Simulation summary

- w-boron nitride(10$\bar{1}$0) slab (space group P6$_3$mc), 11.1 Å thick: DFT-PBE IP 6.42 eV
- ordered Ge$_{0.75}$Si$_{0.25}$(10$\bar{1}$0) slab (space group P6$_3$mc), H-terminated 13.9 Å slab: DFT-PBE EA 3.75 eV